First-principles data

Formula, Method, Remark, "Arrhenius activation energy for diffusion along [001], including any point-defect formation term [eV]", "Arrhenius activation energy for diffusion along [1-20], including any point-defect formation term [eV]", Activation energy in the easiest direction minus the bulk value [eV], "Lowest grain-boundary diffusion activation energy relative to bulk, including the segregation energy [eV]"
Ge migration along the Σ5 (210)[001] symmetric tilt grain boundary in fcc Cu, RPBE, the same calculation in r2SCAN missed its lab check, 0.82, 0.87, -0.69, -1.05